| compound | symmetry | functional | mean atomic volume [A^3/atom] |
|---|---|---|---|
| monoclinic Ca4NCl5 | No. 12 | r2SCAN+rVV10 | 23.3 |
| orthorhombic Y3InSe6 | No. 36 | r2SCAN+rVV10 | 26.5 |